Simulation summary

| compound | symmetry | system | functional | remark | ω_max(Γ) [cm^-1] |
|---|---|---|---|---|---|
| Al8P4As3Sb | P3m1 | uniaxial strain ∥ [11-20]: -2.25% | PBEsol | without LO-TO splitting | 447 |